Calculated properties

Formula, Case, Method, Remark, on-site force constant of Cr along the softest direction [eV/Å²], Intermediate principal value of the onsite force-constant tensor Φ_ii of the chromium atom [eV/Å²], on-site force constant of Cr along the stiffest direction [eV/Å²]
InP (indium(III) phosphide), "substitutional Cr on the In site, charge q = 0, 2S = 3", DFT-r2SCAN, "rough, as its electronic state depends on the k-points", 9.3, 9.3, 10.1